crystal; space group; system; theory; remark; ΔV on adding one Ge atom [Å³]
fluorite-type CoSi2; Fm-3m; germanium in an interstitial position (Ge(i)); DFT-r2SCAN; with one Co atom pushed out of its site; 17.9